Calculated properties

At the HLE17 level, Rb2FeI4 (P2_1, monoclinic) shows a largest on-site spin moment of 3.432 μB. According to PBE0, a N-for-O substitution (N_{O}) (3-fold site) in CaH2PbO2Br2 (Cm, monoclinic) (sublattice concentration 1/8) (remark: doubtful: the result may have an error that comes from the set-up or the analysis) has a largest on-site spin moment of 0.239 μB. According to r2SCAN+rVV10, the (110) surface of Rb2NaNiF6 (Fm-3m) (11.8 Å film) has a largest on-site spin moment of 2.116 μB. According to r²SCAN, an O-for-F substitution (O_{F}) (site 2 of 6) in a sheet of ZnBi2F12 (x_O = 8.33%) (remark: doubtful: two programs disagree under PBEsol) has a largest on-site spin moment of 0.900 μB.